Relaxed structures from a DFT study of O on P's site next to P on In's site in InP (F-43m)

They can include metastable forms, forms that only their symmetry keeps from distorting, and reference structures, such as a clean host or a free molecule. Many lattices were held, and may come from another functional. Learned potentials proposed many of the starting structures, and made any amorphous part.

A supercell with the defect (107 In, 1 O and 108 P atoms, charge +1), relaxed in r2SCAN:
216
Lattice="0 0 17.7201 0 17.7203 0 -17.7203 0 0" pbc="T T T"
In -2.854 2.862 0.024
In -8.842 2.953 -0.001
In -14.768 8.879 -0.001
In -2.95 8.864 0.008
In -5.914 11.806 0.014
In -0.009 11.82 0.009
In -8.857 14.77 0.009
In -14.858 14.867 0.025
In -5.9 17.712 0.008
In -2.902 14.821 0.26
P -16.339 1.382 1.181
P -4.324 1.362 1.481
P -10.326 1.479 1.474
P -13.305 4.416 1.457
P -7.338 4.39 1.482
P -1.456 4.436 1.455
P -16.241 7.395 1.474
P -10.343 7.378 1.481
P -4.425 7.375 1.474
P -7.393 10.327 1.485
P -1.487 10.346 1.486
P -13.331 10.383 1.483
P -10.345 13.295 1.474
P -4.46 13.261 1.534
P -16.359 13.397 1.481
P -7.375 16.234 1.486
P -13.284 16.264 1.456
O -1.889 15.831 1.888
In -11.831 2.937 2.936
In -5.839 2.888 2.934
In -0.027 2.863 2.853
In -14.784 5.889 2.936
In -8.851 5.876 2.938
In -2.946 5.9 2.945
In -11.845 8.87 2.939
In -0.009 8.863 2.95
In -14.833 11.882 2.935
In -11.821 14.775 2.945
In -0.26 14.82 2.9
In -2.902 17.46 2.898
In -14.858 17.695 2.853
In -8.857 17.711 2.95
In -5.925 8.832 2.956
In -8.889 11.795 2.956
In -2.992 11.768 2.992
In -5.953 14.728 2.992
P -1.482 1.36 4.322
P -16.359 16.239 4.323
P -13.367 1.45 4.353
P -7.364 1.462 4.414
P -16.271 4.353 4.352
P -10.348 4.409 4.412
P -4.412 4.406 4.412
P -13.311 7.372 4.412
P -7.395 7.354 4.434
P -1.474 7.375 4.425
P -10.366 10.325 4.434
P -16.258 10.356 4.414
P -13.314 13.308 4.412
P -10.345 16.246 4.425
P -4.46 10.293 4.46
P -7.427 13.26 4.46
P -1.532 13.26 4.46
P -4.46 16.186 4.459
In -2.934 2.888 5.837
In -14.833 14.786 5.838
In -11.856 0.002 5.865
In -14.78 2.941 5.877
In -8.852 2.94 5.884
In -17.718 5.864 5.865
In -11.816 5.904 5.885
In -5.899 5.878 5.899
In -8.872 8.848 5.903
In -2.956 8.831 5.925
In -14.78 8.868 5.884
In -11.842 11.821 5.899
In -5.929 11.791 5.929
In -0.013 11.805 5.915
In -8.889 14.764 5.925
In -5.914 17.706 5.914
In -0.008 17.712 5.9
In -2.992 14.728 5.952
P -10.345 1.46 7.349
P -1.483 4.389 7.336
P -16.26 7.375 7.349
P -13.331 16.237 7.337
P -16.251 1.469 7.364
P -4.414 1.463 7.363
P -13.3 4.421 7.353
P -7.379 4.409 7.379
P -10.347 7.374 7.38
P -4.434 7.354 7.394
P -13.312 10.341 7.379
P -7.404 10.317 7.403
P -1.485 10.327 7.394
P -16.258 13.306 7.364
P -10.366 13.286 7.395
P -4.46 13.26 7.427
P -7.393 16.235 7.393
P -1.486 16.234 7.374
In -14.768 0 8.841
In -11.799 2.957 8.828
In 0 2.953 8.841
In -14.764 5.922 8.828
In -8.849 5.904 8.848
In -2.938 5.876 8.85
In -11.816 8.872 8.848
In -8.867 0.003 8.866
In -5.884 2.941 8.851
In -5.904 8.848 8.872
In -17.717 8.854 8.866
In -14.78 11.836 8.852
In -8.872 11.817 8.872
In -2.956 11.795 8.889
In -11.845 14.781 8.85
In -5.925 14.764 8.889
In -0.009 14.77 8.856
In -2.951 17.711 8.856
P -13.274 1.476 10.306
P -7.349 1.46 10.344
P -1.475 1.479 10.325
P -16.244 4.446 10.306
P -10.325 4.426 10.324
P -4.412 4.409 10.347
P -13.295 7.396 10.324
P -7.38 7.374 10.346
P -1.481 7.378 10.343
P -10.347 10.34 10.346
P -16.26 10.371 10.345
P -13.311 13.308 10.348
P -1.474 13.296 10.345
P -16.241 16.246 10.325
P -10.343 16.239 10.342
P -4.425 16.247 10.345
P -4.434 10.326 10.366
P -7.395 13.286 10.366
In -17.706 0.014 11.788
In -11.813 0.013 11.812
In -2.937 2.937 11.831
In -14.731 2.99 11.758
In -8.829 2.957 11.798
In -17.708 5.908 11.812
In -11.792 5.929 11.791
In -5.885 5.905 11.815
In -14.764 8.892 11.798
In -8.849 8.872 11.815
In -2.938 8.87 11.844
In -11.816 11.835 11.816
In -5.899 11.821 11.842
In -14.784 14.784 11.831
In -8.85 14.782 11.844
In -2.946 14.775 11.82
In -5.866 0.002 11.855
In -17.718 11.855 11.856
P -16.21 1.51 13.225
P -10.306 1.477 13.273
P -7.354 4.422 13.298
P -1.457 4.416 13.304
P -13.269 4.451 13.269
P -16.244 7.414 13.274
P -10.325 7.396 13.294
P -4.412 7.373 13.311
P -7.379 10.341 13.311
P -13.3 10.367 13.299
P -1.483 10.384 13.331
P -10.348 13.308 13.311
P -4.412 13.309 13.314
P -7.338 16.238 13.33
P -13.305 16.263 13.304
P -1.456 16.266 13.284
P -4.353 1.45 13.366
P -16.271 13.368 13.367
In -14.738 0.096 14.738
In -17.625 2.982 14.738
In -11.758 2.991 14.729
In -14.731 5.962 14.73
In -8.842 0.001 14.767
In -5.878 2.942 14.778
In -8.828 5.922 14.763
In -2.937 5.889 14.783
In -11.799 8.892 14.763
In -5.884 8.869 14.779
In 0 8.879 14.767
In -14.78 11.843 14.779
In -8.852 11.836 14.78
In -2.934 11.883 14.832
In -11.831 14.784 14.783
In -5.839 14.786 14.832
In -0.027 14.868 14.857
In -2.854 17.696 14.858
P -13.224 1.51 16.209
P -7.366 1.47 16.25
P -10.306 4.447 16.243
P -16.21 4.495 16.21
P -13.274 7.414 16.243
P -1.475 7.395 16.241
P -10.326 16.246 16.241
P -1.18 1.381 16.339
P -4.353 4.354 16.269
P -7.349 7.376 16.26
P -16.251 10.356 16.251
P -10.345 10.371 16.26
P -4.414 10.358 16.257
P -7.363 13.306 16.258
P -13.367 13.367 16.269
P -16.339 16.539 16.338
P -1.481 13.398 16.359
P -4.324 16.239 16.358
In -14.738 2.981 17.624
P -17.675 0.044 17.676
In -11.789 0.014 17.706
In -17.707 5.932 17.706
In -11.813 5.908 17.707
In -5.866 5.865 17.718
In -8.867 8.854 17.717
In -11.856 11.855 17.718

A supercell with the defect (255 In, 1 O and 256 P atoms, charge +1), relaxed in r2SCAN:
512
Lattice="0 0 23.6267 0 23.6271 0 -23.6271 0 0" pbc="T T T"
In -5.908 0 0.001
In -5.904 5.904 -0.002
In -20.674 8.851 0.001
In -8.862 8.858 0
In -17.72 11.812 0.001
In -11.816 11.816 -0.002
In -5.91 11.81 0
In 0 11.806 0
In -20.673 14.75 0.013
In -2.961 14.759 0.002
In -17.722 17.716 0.005
In -5.914 17.72 0
In -0.018 17.702 0.018
In -20.707 20.641 0.039
In -8.869 20.673 0.001
In -2.97 20.674 0.013
In -0.004 23.624 0.004
P -10.362 1.467 1.448
P -19.2 4.389 1.434
P -16.254 7.358 1.448
P -13.331 22.148 1.434
P -22.134 1.468 1.46
P -16.25 1.47 1.462
P -4.425 1.478 1.47
P -13.301 4.419 1.455
P -7.387 4.427 1.473
P -1.472 4.42 1.471
P -22.149 7.369 1.471
P -10.342 7.378 1.472
P -4.429 7.38 1.476
P -19.198 10.332 1.474
P -13.293 10.334 1.473
P -7.386 10.334 1.477
P -1.476 10.33 1.476
P -22.154 13.28 1.485
P -16.242 13.295 1.47
P -10.34 13.291 1.476
P -4.435 13.285 1.479
P -19.199 16.24 1.48
P -13.3 16.249 1.472
P -7.39 16.244 1.476
P -1.491 16.229 1.491
P -22.175 19.172 1.51
P -16.252 19.213 1.461
P -10.351 19.198 1.471
P -4.441 19.194 1.485
P -19.204 22.144 1.469
P -7.388 22.15 1.474
P -1.48 22.148 1.48
In -14.772 0 2.944
In -8.874 0 2.941
In -23.613 2.947 2.943
In -17.721 2.948 2.944
In -11.817 2.951 2.938
In -5.904 2.953 2.949
In -20.663 5.882 2.93
In -14.769 5.904 2.938
In -2.948 5.902 2.948
In -17.72 8.846 2.941
In -14.767 11.816 2.949
In -11.818 14.772 2.948
In -14.773 17.735 2.943
In -11.838 20.684 2.93
In -2.955 0.003 2.955
In -8.861 5.907 2.951
In -23.624 8.852 2.95
In -11.814 8.859 2.951
In -5.906 8.859 2.953
In -20.672 11.806 2.958
In -8.861 11.814 2.953
In -2.953 11.81 2.953
In -17.717 14.765 2.956
In -5.911 14.767 2.953
In -0.002 14.759 2.961
In -20.673 17.707 2.97
In -8.868 17.723 2.95
In -2.961 17.718 2.961
In -17.726 20.678 2.954
In -5.914 20.675 2.958
In -0.013 20.674 2.97
In -20.669 23.621 2.953
P -19.195 1.476 4.426
P -13.292 1.476 4.42
P -7.387 1.474 4.421
P -1.47 1.478 4.425
P -22.146 4.427 4.425
P -16.245 4.428 4.42
P -10.341 4.426 4.422
P -4.427 4.429 4.427
P -19.2 7.37 4.417
P -13.294 7.38 4.422
P -7.384 7.382 4.429
P -1.476 7.38 4.429
P -22.151 10.331 4.431
P -16.247 10.333 4.421
P -10.338 10.336 4.429
P -4.431 10.335 4.431
P -19.196 13.289 4.431
P -13.291 13.293 4.427
P -7.385 13.29 4.431
P -1.479 13.285 4.435
P -22.154 16.236 4.441
P -10.34 16.244 4.429
P -4.435 16.241 4.435
P -16.242 16.25 4.425
P -19.196 19.198 4.432
P -13.294 19.202 4.425
P -7.39 19.196 4.431
P -1.485 19.194 4.441
P -10.35 22.148 4.417
P -22.15 22.151 4.432
P -16.245 22.152 4.426
P -4.431 22.151 4.431
In -17.72 0 5.903
In -11.815 0.001 5.9
In -5.908 0.001 5.908
In -0.001 0 5.908
In -20.672 2.95 5.904
In -14.767 2.953 5.897
In -8.858 2.954 5.901
In -2.949 2.953 5.904
In -17.719 5.905 5.9
In -11.814 5.906 5.9
In -5.904 5.907 5.904
In 0.002 5.904 5.904
In -20.673 8.852 5.904
In -14.766 8.862 5.901
In -8.86 8.861 5.906
In -2.953 8.859 5.906
In -17.719 11.812 5.908
In -11.813 11.816 5.904
In -5.907 11.813 5.907
In 0 11.81 5.91
In -20.672 14.762 5.914
In -14.767 14.771 5.904
In -8.861 14.767 5.906
In -2.953 14.767 5.911
In -17.72 17.72 5.908
In -11.816 17.722 5.904
In -5.91 17.72 5.91
In 0 17.72 5.914
In -20.676 20.672 5.909
In -14.77 20.675 5.904
In -8.869 20.674 5.904
In -2.958 20.675 5.914
P -22.15 1.477 7.383
P -16.243 1.478 7.378
P -10.332 1.473 7.376
P -4.421 1.474 7.387
P -19.198 4.431 7.379
P -13.291 4.429 7.377
P -7.381 4.429 7.38
P -1.473 4.428 7.386
P -22.149 7.378 7.387
P -16.247 7.388 7.376
P -10.338 7.383 7.38
P -4.429 7.382 7.384
P -19.199 10.335 7.385
P -13.292 10.34 7.38
P -7.384 10.337 7.384
P -1.477 10.334 7.386
P -22.151 13.289 7.389
P -16.247 13.299 7.387
P -10.338 13.292 7.384
P -4.431 13.29 7.385
P -19.197 16.247 7.388
P -13.293 16.248 7.386
P -7.386 16.243 7.386
P -1.476 16.244 7.39
P -22.149 19.198 7.39
P -16.244 19.198 7.383
P -10.342 19.198 7.387
P -4.431 19.196 7.389
P -13.289 22.15 7.379
P -7.386 22.148 7.385
P -19.197 22.151 7.381
P -1.474 22.15 7.388
In -14.764 0.001 8.85
In -17.72 2.956 8.849
In -11.802 2.957 8.847
In -14.764 5.918 8.847
In -8.863 -0.002 8.863
In -2.941 0 8.874
In -23.623 2.951 8.865
In -5.901 2.954 8.858
In -20.673 5.9 8.864
In -8.855 5.91 8.855
In -2.951 5.907 8.861
In -17.722 8.858 8.863
In -11.811 8.865 8.855
In -5.906 8.861 8.86
In 0 8.858 8.862
In -20.673 11.816 8.868
In -14.766 11.82 8.858
In -8.86 11.814 8.86
In -2.953 11.814 8.861
In -23.624 14.77 8.868
In -17.72 14.78 8.874
In -11.814 14.769 8.861
In -5.906 14.767 8.861
In -20.675 17.719 8.869
In -14.77 17.724 8.865
In -8.862 17.72 8.862
In -2.95 17.723 8.868
In -17.724 20.672 8.855
In -11.821 20.674 8.865
In -5.904 20.674 8.868
In -0.001 20.673 8.869
In -20.676 23.624 8.855
P -19.199 1.48 10.329
P -13.277 1.475 10.319
P -7.376 1.473 10.332
P -22.141 4.417 10.349
P -16.245 4.444 10.319
P -10.331 4.432 10.33
P -4.423 4.426 10.34
P -19.198 7.378 10.342
P -13.289 7.39 10.33
P -7.38 7.383 10.338
P -1.472 7.379 10.342
P -22.149 10.334 10.342
P -16.247 10.344 10.332
P -10.338 10.341 10.338
P -4.429 10.336 10.338
P -19.2 13.304 10.35
P -13.294 13.298 10.341
P -7.384 13.292 10.338
P -1.476 13.292 10.34
P -10.342 16.248 10.342
P -4.429 16.244 10.34
P -19.194 19.202 10.344
P -13.303 19.206 10.35
P -7.387 19.198 10.342
P -16.24 22.148 10.329
P -10.342 22.149 10.342
P -4.417 22.148 10.35
P -22.145 22.153 10.344
P -1.449 1.467 10.361
P -22.149 16.249 10.351
P -16.254 16.272 10.362
P -1.471 19.198 10.351
In -17.713 0.008 11.787
In -11.818 0.003 11.817
In -5.901 0.001 11.815
In -20.667 2.939 11.828
In -14.736 2.984 11.769
In -8.847 2.957 11.802
In -2.939 2.951 11.816
In -23.617 5.903 11.817
In -17.717 5.903 11.817
In -11.798 5.922 11.798
In -5.9 5.906 11.814
In -20.673 8.856 11.82
In -14.764 8.874 11.802
In -8.855 8.866 11.81
In -2.951 8.859 11.813
In -17.719 11.82 11.815
In -11.814 11.82 11.814
In -5.904 11.816 11.813
In 0.002 11.816 11.816
In -20.663 14.79 11.838
In -14.769 14.782 11.816
In -8.861 14.769 11.814
In -2.948 14.772 11.818
In -23.618 17.729 11.834
In -11.817 17.73 11.817
In -5.904 17.723 11.816
In -20.668 20.68 11.819
In -14.781 20.681 11.828
In -8.865 20.674 11.82
In -2.93 20.684 11.838
In -23.588 0.002 11.854
In -17.719 17.76 11.855
P -16.219 1.502 13.232
P -10.32 1.475 13.276
P -4.42 1.476 13.291
P -19.188 4.412 13.308
P -13.275 4.446 13.274
P -7.378 4.429 13.291
P -1.455 4.42 13.3
P -22.141 7.371 13.303
P -16.245 7.401 13.276
P -10.331 7.39 13.288
P -4.423 7.38 13.294
P -19.198 10.342 13.289
P -13.291 10.343 13.291
P -7.381 10.34 13.292
P -1.473 10.334 13.293
P -22.146 13.295 13.293
P -16.245 13.3 13.292
P -10.341 13.298 13.294
P -4.427 13.293 13.291
P -7.387 16.248 13.293
P -1.472 16.249 13.3
P -19.2 16.287 13.331
P -13.301 16.265 13.301
P -22.134 19.214 13.312
P -10.35 19.206 13.303
P -4.425 19.202 13.293
P -7.379 22.15 13.289
P -1.434 22.148 13.331
P -19.18 22.169 13.286
P -13.308 22.16 13.308
P -22.079 1.452 13.365
P -16.269 19.269 13.365
In -14.742 0.085 14.742
In -17.635 2.978 14.742
In -11.769 2.984 14.736
In -14.737 5.951 14.736
In -8.85 0.001 14.764
In -2.945 0 14.771
In -23.605 2.943 14.777
In -5.897 2.953 14.767
In -20.667 5.892 14.78
In -8.847 5.918 14.763
In -2.939 5.904 14.769
In -23.623 8.855 14.769
In -17.72 8.871 14.764
In -11.802 8.874 14.763
In -5.901 8.862 14.766
In -20.672 11.816 14.77
In -14.767 11.823 14.767
In -8.858 11.82 14.766
In -2.949 11.816 14.767
In -23.613 14.778 14.773
In -17.721 14.776 14.771
In -11.817 14.782 14.769
In -5.904 14.772 14.767
In -14.778 17.743 14.777
In -8.865 17.725 14.77
In -2.943 17.735 14.773
In -20.656 17.784 14.826
In -23.564 20.691 14.825
In -11.828 20.681 14.781
In -5.904 20.675 14.77
In -17.745 20.769 14.853
In -20.58 23.604 14.854
P -13.233 1.502 16.218
P -7.378 1.478 16.242
P -1.463 1.471 16.249
P -10.32 4.444 16.245
P -4.42 4.429 16.244
P -16.219 4.487 16.218
P -19.199 7.391 16.24
P -13.277 7.401 16.245
P -7.376 7.388 16.247
P -22.15 10.337 16.243
P -16.243 10.342 16.243
P -10.332 10.344 16.247
P -4.421 10.333 16.246
P -19.195 13.294 16.244
P -13.292 13.3 16.244
P -7.387 13.299 16.246
P -1.47 13.296 16.242
P -16.25 16.258 16.25
P -4.425 16.251 16.242
P -7.383 19.198 16.243
P -10.329 22.148 16.24
P -4.427 22.152 16.244
P -18.909 1.377 16.343
P -22.079 4.355 16.268
P -1.449 7.359 16.253
P -22.134 16.26 16.252
P -10.362 16.272 16.253
P -1.461 19.213 16.252
P -13.365 19.269 16.268
P -16.343 22.438 16.343
P -19.201 19.3 16.354
P -22.048 22.146 16.353
In -14.743 2.977 17.635
P -17.679 0.041 17.679
In -11.788 0.008 17.712
In -5.904 0 17.72
In -20.58 2.866 17.743
In -2.945 2.949 17.72
In -8.85 2.956 17.719
In -23.588 5.866 17.718
In -17.713 5.933 17.712
In -11.818 5.902 17.717
In -5.901 5.905 17.719
In -2.941 8.846 17.72
In -20.675 8.865 17.723
In -14.764 8.871 17.719
In -8.863 8.858 17.722
In -17.72 11.817 17.72
In -11.815 11.82 17.719
In -5.908 11.812 17.719
In -0.001 11.812 17.72
In -20.67 14.767 17.726
In -14.772 14.776 17.72
In -8.874 14.78 17.72
In -2.955 14.765 17.717
In -17.727 17.727 17.726
In -5.908 17.719 17.72
In -0.004 17.716 17.723
In -11.855 17.76 17.718
In -8.855 20.672 17.723
In -2.954 20.678 17.726
In -14.854 20.768 17.743
In -23.622 23.622 17.726
In -20.616 20.732 17.972
P -16.343 1.377 18.909
P -22.048 1.367 19.201
P -10.329 1.48 19.199
P -4.427 1.476 19.195
P -19.18 4.434 19.179
P -13.308 4.412 19.187
P -7.379 4.431 19.198
P -1.434 4.389 19.199
P -22.145 7.376 19.194
P -16.24 7.391 19.199
P -10.343 7.378 19.198
P -4.417 7.37 19.199
P -19.196 10.339 19.196
P -13.289 10.341 19.198
P -7.386 10.335 19.199
P -1.474 10.332 19.197
P -22.15 13.288 19.196
P -16.244 13.294 19.195
P -10.35 13.303 19.199
P -4.431 13.289 19.196
P -7.388 16.247 19.197
P -1.48 16.24 19.199
P -19.204 16.251 19.203
P -13.331 16.286 19.199
P -22.176 19.172 19.245
P -10.345 19.202 19.194
P -4.432 19.198 19.196
P -16.354 19.3 19.201
P -1.47 22.144 19.203
P -13.287 22.168 19.179
P -7.381 22.151 19.196
O -19.604 21.743 19.604
In -17.745 2.867 20.578
In -17.973 20.731 20.615
In -20.617 23.374 20.615
In -14.854 23.604 20.579
In -23.564 2.895 20.656
In -11.828 2.939 20.666
In -5.904 2.95 20.672
In -20.668 5.902 20.667
In -14.781 5.891 20.666
In -8.865 5.9 20.673
In -2.93 5.882 20.663
In -17.723 8.865 20.675
In -11.82 8.856 20.673
In -5.904 8.852 20.673
In -0.001 8.851 20.674
In -20.676 11.811 20.675
In -14.77 11.816 20.672
In -8.869 11.816 20.673
In -2.958 11.806 20.672
In -17.726 14.766 20.669
In -11.838 14.79 20.663
In -5.914 14.762 20.672
In -0.013 14.751 20.673
In -20.707 17.681 20.706
In -8.869 17.719 20.674
In -2.97 17.707 20.673
In -14.826 17.783 20.656
In -0.04 20.641 20.706
In -11.819 20.679 20.668
In -5.909 20.672 20.675
In -8.855 23.624 20.675
In -2.954 23.621 20.669
P -19.202 1.366 22.047
P -16.354 22.146 22.047
P -13.365 1.452 22.078
P -7.383 1.477 22.149
P -1.461 1.468 22.134
P -22.134 4.408 22.134
P -16.269 4.355 22.078
P -10.35 4.417 22.141
P -4.425 4.427 22.146
P -19.194 7.376 22.145
P -13.303 7.37 22.141
P -7.387 7.378 22.149
P -1.471 7.369 22.149
P -22.149 10.33 22.149
P -16.244 10.337 22.149
P -10.342 10.333 22.149
P -19.196 13.288 22.149
P -13.294 13.295 22.146
P -10.351 16.249 22.149
P -16.252 16.259 22.134
P -13.313 19.213 22.134
P -7.391 19.198 22.149
P -10.345 22.153 22.145
P -4.432 22.151 22.15
P -4.431 10.331 22.151
P -7.39 13.289 22.151
P -1.485 13.28 22.153
P -22.175 16.21 22.175
P -4.441 16.235 22.154
P -19.244 19.171 22.176
P -1.51 19.172 22.175
P -22.176 22.102 22.175
In -11.855 0.002 23.587
In -20.656 2.895 23.563
In -14.778 2.943 23.604
In -2.943 2.947 23.612
In -8.865 2.951 23.622
In -23.618 5.886 23.618
In -17.719 5.866 23.587
In -11.817 5.903 23.617
In -14.77 8.855 23.623
In -2.95 8.852 23.624
In -14.773 14.777 23.612
In -8.868 14.77 23.624
In -11.834 17.729 23.618
In -14.826 20.691 23.564
In -17.727 23.621 23.62
